* In-Ga-Zn oxide (amorphous, 1:4:1 metal atomic ratio), O atom (bonded to 3 Ga; 2.42 Å from the defect) at interstitial H (charge -1; as a hydroxyl; nearest metals Ga at 2.4 Å, In at 2.4 Å, Ga at 2.5 Å, Zn at 2.6 Å and Ga at 2.7 Å): r2SCAN (remark: not checked against measurements; a learned potential made the glass; metals trap two of the electrons, and in HSE06 such forms are almost never as stable as charge +1; without the cell's charged background, about 0.2 eV higher per unit of positive charge; with the core hole its sign may differ) initial-state O 1s binding-energy shift (relative to its element's mean in the defect-free film) 0.63 eV, initial-state O 1s binding-energy shift (relative to the same atom without the defect) 0.29 eV
* amorphous InGaZnO4 of low density (5.53 g/cm³), O atom (bonded to 1 In and 2 Ga; 2.53 Å from the defect) at an O vacancy (charge 0; the missing O was bonded to 2 In and 2 Ga; nearest metals Ga at 1.8 Å, In at 1.9 Å, Ga at 2.4 Å, In at 2.6 Å and Ga at 3.4 Å): r2SCAN (remark: not checked against measurements; a learned potential made the glass; with the core hole its sign may differ) initial-state O 1s binding-energy shift (relative to its element's mean in the defect-free film) 0.03 eV, initial-state O 1s binding-energy shift (relative to the same atom without the defect) -0.06 eV
* a-Ga-Zn-O (cation ratio Ga:Zn = 2:1), O atom (bonded to 2 Ga and 2 Zn; 2.62 Å from the defect) at an O vacancy (charge +2; the missing O was bonded to 3 Ga and 1 Zn; nearest metals Ga at 2.4 Å, Ga at 2.4 Å, Ga at 2.5 Å, Zn at 2.7 Å and Zn at 3.0 Å): r2SCAN (remark: not checked against measurements; a learned potential made the glass; includes a lasting rearrangement of the glass; without the cell's charged background, about 0.2 eV higher per unit of positive charge; with the core hole its sign may differ) initial-state O 1s binding-energy shift (relative to its element's mean in the defect-free film) 0.39 eV, initial-state O 1s binding-energy shift (relative to the same atom without the defect) 0.47 eV
* In-Ga-Zn oxide (amorphous, 3:1:1 metal atomic ratio), O atom (of a hydroxyl; neighbours Zn at 2.01 Å (which has 4 O), In at 2.12 Å (4 O), Zn at 2.18 Å (5 O); H at 1.013 Å; 1.01 Å from the defect) at interstitial H (charge -1; as a hydroxyl; nearest metals In at 2.3 Å, Zn at 2.3 Å, Zn at 2.6 Å, In at 2.7 Å and In at 2.8 Å): r2SCAN (remark: not checked against measurements; a learned potential made the glass; it may ionize in a larger cell; metals trap two of the electrons, and in HSE06 such forms are almost never as stable as charge +1; without the cell's charged background, about 0.2 eV higher per unit of positive charge; with the core hole its sign may differ) initial-state O 1s binding-energy shift (relative to its element's mean in the defect-free film) 1.02 eV, initial-state O 1s binding-energy shift (relative to the same atom without the defect) 1.10 eV
* In-Ga-Zn oxide (amorphous, 2:1:2 metal atomic ratio), O atom (neighbours Ga at 1.81 Å (which has 4 O), Zn at 2.01 Å (3 O), In at 2.43 Å (6 O), In at 2.51 Å (6 O); 3.15 Å from the defect) at an O vacancy (charge 0; the missing O was bonded to 3 In and 1 Zn; nearest metals In at 1.7 Å, Zn at 1.8 Å, In at 2.1 Å, In at 2.6 Å and Zn at 3.5 Å): r2SCAN (remark: not checked against measurements; a learned potential made the glass; with the core hole its sign may differ) initial-state O 1s binding-energy shift (relative to its element's mean in the defect-free film) 0.25 eV, initial-state O 1s binding-energy shift (relative to the same atom without the defect) 0.72 eV
* amorphous In-Zn oxide (In:Zn = 2:1), O atom (bonded to 2 In and 1 Zn; 3.56 Å from the defect) at interstitial H (charge +1; as a hydroxyl; nearest metals In at 2.6 Å, In at 2.7 Å, In at 2.7 Å, Zn at 2.8 Å and In at 2.9 Å): r2SCAN (remark: not checked against measurements; a learned potential made the glass; includes a lasting rearrangement of the glass; without the cell's charged background, about 0.2 eV higher per unit of positive charge; with the core hole its sign may differ) initial-state O 1s binding-energy shift (relative to its element's mean in the defect-free film) -0.32 eV, initial-state O 1s binding-energy shift (relative to the same atom without the defect) 0.07 eV
* a-In-Ga-O (cation ratio In:Ga = 2:1), O atom (bonded to 4 In; 3.87 Å from the defect) at interstitial H (charge +1; as a hydroxyl; nearest metals In at 2.6 Å, In at 2.6 Å, In at 2.8 Å, Ga at 2.8 Å and Ga at 3.0 Å): r2SCAN (remark: not checked against measurements; a learned potential made the glass; without the cell's charged background, about 0.2 eV higher per unit of positive charge; with the core hole its sign may differ) initial-state O 1s binding-energy shift (relative to its element's mean in the defect-free film) -0.05 eV, initial-state O 1s binding-energy shift (relative to the same atom without the defect) 0.03 eV
* a-In-Zn-O (cation ratio In:Zn = 1:1), O atom (bonded to 3 In and 1 Zn; 2.43 Å from the defect) at an O vacancy with one H 4.6 Å away (charge -1; as H on metal; the missing O was bonded to 3 In and 1 Zn; the metals nearest to the vacant site are In at 1.7 Å, In at 2.3 Å, In at 2.5 Å, In at 2.5 Å and Zn at 3.5 Å): r2SCAN (remark: not checked against measurements; a learned potential made the glass; it may ionize in a larger cell; metals trap two of the electrons, and in HSE06 such forms are almost never as stable as charge +1; without the cell's charged background, about 0.2 eV higher per unit of positive charge; with the core hole its sign may differ) initial-state O 1s binding-energy shift (relative to its element's mean in the defect-free film) 0.36 eV, initial-state O 1s binding-energy shift (relative to the same atom without the defect) -0.13 eV
* a-In-Ga-O (cation ratio In:Ga = 1:2), O atom (bonded to 2 In and 1 Ga; 3.27 Å from the defect) at an O vacancy (charge 0; the missing O was bonded to 1 In and 2 Ga; nearest metals Ga at 1.7 Å, In at 1.8 Å, Ga at 2.4 Å, Ga at 3.4 Å and Ga at 3.4 Å): r2SCAN (remark: not checked against measurements; a learned potential made the glass; it may ionize in a larger cell; with the core hole its sign may differ) initial-state O 1s binding-energy shift (relative to its element's mean in the defect-free film) -0.36 eV, initial-state O 1s binding-energy shift (relative to the same atom without the defect) -0.03 eV
* In-Ga-Zn oxide (amorphous, 1:1:2 metal atomic ratio), O atom (of a hydroxyl; neighbours Zn at 2.08 Å (which has 5 O), In at 2.10 Å (5 O), Zn at 2.22 Å (4 O); H at 1.016 Å; 1.02 Å from the defect) at interstitial H (charge -1; as a hydroxyl; nearest metals Zn at 2.2 Å, In at 2.4 Å, Zn at 2.4 Å, Zn at 2.7 Å and Zn at 3.0 Å): r2SCAN (remark: not checked against measurements; a learned potential made the glass; it may ionize in a larger cell; metals trap two of the electrons, and in HSE06 such forms are almost never as stable as charge +1; without the cell's charged background, about 0.2 eV higher per unit of positive charge; with the core hole its sign may differ) initial-state O 1s binding-energy shift (relative to its element's mean in the defect-free film) -0.20 eV, initial-state O 1s binding-energy shift (relative to the same atom without the defect) -0.20 eV
* In-Ga-Zn oxide (amorphous, 3:2:1 metal atomic ratio), O atom (bonded to 2 In and 1 Ga; 3.86 Å from the defect) at an O vacancy (charge +2; the missing O was bonded to 1 In and 2 Ga; nearest metals Ga at 1.9 Å, Ga at 2.1 Å, In at 2.1 Å, In at 3.3 Å and Ga at 3.5 Å): r2SCAN (remark: not checked against measurements; a learned potential made the glass; includes a lasting rearrangement of the glass; without the cell's charged background, about 0.2 eV higher per unit of positive charge; with the core hole its sign may differ) initial-state O 1s binding-energy shift (relative to its element's mean in the defect-free film) -0.18 eV, initial-state O 1s binding-energy shift (relative to the same atom without the defect) 0.62 eV
* In-Ga-Zn oxide (amorphous, 2:1:1 metal atomic ratio), O atom (bonded to 2 In and 1 Ga; 2.62 Å from the defect) at an O vacancy with one H 2.3 Å away (charge -1; as H on metal; the missing O was bonded to 1 In and 2 Ga; the metals nearest to the vacant site are Ga at 1.7 Å, In at 1.7 Å, Ga at 2.2 Å, Zn at 3.2 Å and In at 3.2 Å): r2SCAN (remark: not checked against measurements; a learned potential made the glass; it may ionize in a larger cell; metals trap two of the electrons, and in HSE06 such forms are almost never as stable as charge +1; without the cell's charged background, about 0.2 eV higher per unit of positive charge; with the core hole its sign may differ) initial-state O 1s binding-energy shift (relative to its element's mean in the defect-free film) -0.12 eV, initial-state O 1s binding-energy shift (relative to the same atom without the defect) -0.04 eV
* amorphous In-Ga-Zn oxide (In:Ga:Zn = 2:1:3), O atom (bonded to 2 In, 1 Ga and 1 Zn; 3.90 Å from the defect) at interstitial H (charge -1; as H on metal; nearest metals Ga at 1.6 Å, In at 2.1 Å, In at 2.9 Å, Zn at 3.4 Å and Ga at 3.7 Å): r2SCAN (remark: not checked against measurements; a learned potential made the glass; usually not the lowest form at this charge; includes a lasting rearrangement of the glass; without the cell's charged background, about 0.2 eV higher per unit of positive charge; with the core hole its sign may differ) initial-state O 1s binding-energy shift (relative to its element's mean in the defect-free film) -0.34 eV, initial-state O 1s binding-energy shift (relative to the same atom without the defect) -0.04 eV
* In-Ga-Zn oxide (amorphous, 5:1:3 metal atomic ratio), O atom (bonded to 1 Ga and 3 Zn; 2.57 Å from the defect) at interstitial H (charge -1; as H on metal; nearest metals Zn at 1.7 Å, In at 1.9 Å, Zn at 2.5 Å, Ga at 2.9 Å and In at 3.2 Å): r2SCAN (remark: not checked against measurements; a learned potential made the glass; usually not the lowest form at this charge; without the cell's charged background, about 0.2 eV higher per unit of positive charge; with the core hole its sign may differ) initial-state O 1s binding-energy shift (relative to its element's mean in the defect-free film) 0.04 eV, initial-state O 1s binding-energy shift (relative to the same atom without the defect) -0.30 eV
* am-Ga$_2$O$_3$, O atom (neighbours Ga at 1.75 Å (which has 3 O), Ga at 1.81 Å (4 O); 2.66 Å from the defect) at an O vacancy (charge +2; the missing O was bonded to 3 Ga; nearest metals Ga at 2.4 Å, Ga at 2.5 Å, Ga at 2.7 Å, Ga at 3.1 Å and Ga at 3.7 Å): r2SCAN (remark: not checked against measurements; a learned potential made the glass; includes a lasting rearrangement of the glass; without the cell's charged background, about 0.2 eV higher per unit of positive charge; with the core hole its sign may differ) initial-state O 1s binding-energy shift (relative to its element's mean in the defect-free film) -0.54 eV, initial-state O 1s binding-energy shift (relative to the same atom without the defect) -0.87 eV
* amorphous In-Ga oxide (In:Ga = 1:5), O atom (bonded to 1 In and 2 Ga; 2.64 Å from the defect) at an O vacancy with one H 3.2 Å away (charge -1; as H on metal; the missing O was bonded to 3 Ga; the metals nearest to the vacant site are Ga at 1.6 Å, In at 1.8 Å, Ga at 2.1 Å, Ga at 3.1 Å and Ga at 3.4 Å): r2SCAN (remark: not checked against measurements; a learned potential made the glass; metals trap two of the electrons, and in HSE06 such forms are almost never as stable as charge +1; without the cell's charged background, about 0.2 eV higher per unit of positive charge; with the core hole its sign may differ) initial-state O 1s binding-energy shift (relative to its element's mean in the defect-free film) -0.41 eV, initial-state O 1s binding-energy shift (relative to the same atom without the defect) 0.17 eV
* amorphous In-Zn oxide (In:Zn = 5:1), O atom (of a hydroxyl; neighbours Zn at 2.02 Å (which has 4 O), In at 2.19 Å (5 O), In at 2.35 Å (6 O); H at 0.988 Å; 0.99 Å from the defect) at two interstitial H from a split H2 (charge 0; as one H on metal and a hydroxyl; the metals nearest to either H are In at 1.8 Å, Zn at 2.3 Å, In at 2.6 Å, In at 2.8 Å and In at 3.2 Å): r2SCAN (remark: not checked against measurements; a learned potential made the glass; with the core hole its sign may differ) initial-state O 1s binding-energy shift (relative to its element's mean in the defect-free film) 0.47 eV, initial-state O 1s binding-energy shift (relative to the same atom without the defect) 1.15 eV
* a-Ga-Zn-O (cation ratio Ga:Zn = 1:5), O atom (neighbours Ga at 1.85 Å (which has 4 O), Zn at 1.93 Å (4 O), Zn at 1.96 Å (4 O); 3.1 Å from the defect) at an O vacancy (charge 0; the missing O was bonded to 4 Zn; nearest metals Zn at 1.6 Å, Zn at 1.7 Å, Zn at 1.9 Å, Zn at 2.4 Å and Zn at 3.1 Å): r2SCAN (remark: not checked against measurements; a learned potential made the glass; with the core hole its sign may differ) initial-state O 1s binding-energy shift (relative to its element's mean in the defect-free film) -0.10 eV, initial-state O 1s binding-energy shift (relative to the same atom without the defect) -0.57 eV
* a-Ga-Zn-O (cation ratio Ga:Zn = 5:1), O atom (bonded to 2 Ga and 1 Zn; 3.82 Å from the defect) at interstitial H (charge +1; as a hydroxyl; nearest metals Ga at 2.5 Å, Ga at 2.5 Å, Ga at 2.8 Å, Zn at 3.1 Å and Zn at 3.3 Å): r2SCAN (remark: not checked against measurements; a learned potential made the glass; without the cell's charged background, about 0.2 eV higher per unit of positive charge; with the core hole its sign may differ) initial-state O 1s binding-energy shift (relative to its element's mean in the defect-free film) -0.26 eV, initial-state O 1s binding-energy shift (relative to the same atom without the defect) 0.20 eV
* In-Ga-Zn oxide (amorphous, 5:1:6 metal atomic ratio), O atom (bonded to 1 In, 1 Ga and 2 Zn; to 1 In, 1 Ga and 1 Zn without the defect; 2.16 Å from the defect) at an O vacancy (charge +2; the missing O was bonded to 4 Zn; nearest metals Zn at 2.0 Å, Zn at 2.1 Å, Zn at 2.1 Å, Zn at 2.3 Å and Ga at 3.3 Å): r2SCAN (remark: not checked against measurements; a learned potential made the glass; without the cell's charged background, about 0.2 eV higher per unit of positive charge; with the core hole its sign may differ) initial-state O 1s binding-energy shift (relative to its element's mean in the defect-free film) 0.10 eV, initial-state O 1s binding-energy shift (relative to the same atom without the defect) 0.23 eV
* a-In-Zn-O (cation ratio In:Zn = 1:2), O atom (bonded to 1 In and 3 Zn; 2.65 Å from the defect) at an O vacancy holding one H (charge -1; as H on metal; the missing O was bonded to 5 Zn; nearest metals Zn at 1.8 Å, Zn at 1.9 Å, Zn at 2.1 Å, Zn at 2.2 Å and Zn at 2.3 Å): r2SCAN (remark: not checked against measurements; a learned potential made the glass; it may ionize in a larger cell; metals trap two of the electrons, and in HSE06 such forms are almost never as stable as charge +1; without the cell's charged background, about 0.2 eV higher per unit of positive charge; with the core hole its sign may differ) initial-state O 1s binding-energy shift (relative to its element's mean in the defect-free film) -0.03 eV, initial-state O 1s binding-energy shift (relative to the same atom without the defect) 0.17 eV
* amorphous In-Zn oxide (In:Zn = 1:5), O atom (bonded to 4 Zn; to 5 Zn without the defect; 3.40 Å from the defect) at an O vacancy holding one H (charge +1; as H on metal; the missing O was bonded to 4 Zn; nearest metals Zn at 1.9 Å, Zn at 2.0 Å, Zn at 2.1 Å, Zn at 3.1 Å and Zn at 3.1 Å): r2SCAN (remark: not checked against measurements; a learned potential made the glass; without the cell's charged background, about 0.2 eV higher per unit of positive charge; with the core hole its sign may differ) initial-state O 1s binding-energy shift (relative to its element's mean in the defect-free film) -0.04 eV, initial-state O 1s binding-energy shift (relative to the same atom without the defect) -0.13 eV
* a-Ga-Zn-O (cation ratio Ga:Zn = 1:2), O atom (neighbours Ga at 1.88 Å (which has 4 O), Zn at 1.97 Å (4 O), Zn at 2.02 Å (4 O), Zn at 2.42 Å (5 O)), defect-free, quenched sample 7: r2SCAN (remark: not checked against measurements; a learned potential made the glass) initial-state O 1s binding-energy shift (relative to its element's mean in the defect-free film) -0.19 eV
* In-Ga-Zn oxide (amorphous, 1:1:4 metal atomic ratio), O atom (bonded to 1 In and 3 Zn; 3.12 Å from the defect) at an O vacancy with one H 3.4 Å away (charge -1; as H on metal; the missing O was bonded to 1 Ga and 2 Zn; the metals nearest to the vacant site are Zn at 1.6 Å, Zn at 1.7 Å, Zn at 2.1 Å, Zn at 2.2 Å and Zn at 3.3 Å): r2SCAN (remark: not checked against measurements; a learned potential made the glass; it may ionize in a larger cell; metals trap two of the electrons, and in HSE06 such forms are almost never as stable as charge +1; includes a lasting rearrangement of the glass; without the cell's charged background, about 0.2 eV higher per unit of positive charge; with the core hole its sign may differ) initial-state O 1s binding-energy shift (relative to its element's mean in the defect-free film) 0.18 eV, initial-state O 1s binding-energy shift (relative to the same atom without the defect) -0.03 eV